Calculated properties

We ran r²SCAN+rVV10 on monoclinic RbTl2TaBr8 (space group P2/m) and found that its energy above hull is 75 meV/atom, its cohesive energy is 3.28 eV/atom, its density is 5.18 g/cm³ and its formation energy with spin-orbit coupling is -1.105 eV/atom.
When orthorhombic Mg2AuGa3 (space group Pmm2) is calculated with r²SCAN, the width of hyperbolic range is 0.00 eV and the mean interband ε2 from 800 to 2500 nm is 27.
We ran r²SCAN on hexagonal CaPt2Zn3 (space group P6/mmm) and found that its interband ε2 (3 eV) is 6.3 and its interband ε2 (5 eV) is 5.4.
We ran HSE06 on triclinic RbCu2SnCl8 (space group P-1) and found that its computed least direct gap is 1.07 eV and its computed band gap with spin-orbit coupling is 1.01 eV.
We ran r²SCAN on Ta4FeCu (space group P4/mcc) and found that its volume is 16 Å³ per atom.
We ran r²SCAN+rVV10 on ZnSnSbAs (space group Cc) and found that its shear modulus is 30.9 GPa, its Young's modulus is 78.5 GPa, its Poisson ratio is 0.27, its density is 5.67 g/cm³, its hydrostatic bulk modulus is 56.8 GPa and its universal anisotropy index is 0.58.
We ran r²SCAN on hexagonal Ta2V3Pt (space group P63/mmc) and found that its mean Bader charge (Ta) is 0.68 e, its mean Bader charge (V) is 0.29 e and its mean Bader charge (Pt) is -2.25 e.
We ran r²SCAN on orthorhombic AgAu4Al (space group Cmmm) and found that its mean Bader charge (Ag) is 0.25 e, its mean Bader charge (Au) is -0.58 e and its mean Bader charge (Al) is 2.08 e.